Task: estimate the DFT-r2SCAN result for wurtzite AlN with Sr on 12.5% of the cation sites and Sn on 12.5% of the cation sites (stress-free, one quasi-random Al36Sr6Sn6N48 cell, single domain) (remark: not checked against measurements).
Answer: C11 289 GPa, C12 119 GPa, C13 96 GPa, C33 288 GPa and C44 83 GPa

Q: What does DFT (LDA) give for wurtzite-type AlN with In substituting 25% of the cations in c-axis-oriented columns (Al36In12N48 supercell, cell relaxed to zero stress, no domain walls) (remark: not checked against measurements)?
A: The C11 is 340 GPa, the C12 is 137 GPa, the C13 is 108 GPa, the C33 is 342 GPa and the C44 is 92 GPa.

Q: What does DFT-r2SCAN give for Si-substituted Pca2₁ HfO2, 6.25% of cation sites (Hf30Si2O64 SQS (one configuration), (111) film, in-plane strain +1% biaxial, single domain, long axis labelled 1, polarization axis labelled 3 with its sense taken from the fluorite parent) (remark: not checked against measurements)?
A: The C11 is 181 GPa, the C22 is 359 GPa, the C33 is 345 GPa, the C23 is 113 GPa, the C13 is 18 GPa and the C12 is 73 GPa.

Task: estimate the DFT-r2SCAN result for wurtzite GaN co-doped with Be (16.7% of cation sites) and Ti (16.7% of cation sites) (stress-free, Ga32Be8Ti8N48 SQS supercell, one configuration, monodomain) (remark: not checked against measurements).
Answer: C11 325 GPa, C12 130 GPa, C13 109 GPa, C33 315 GPa and C44 91 GPa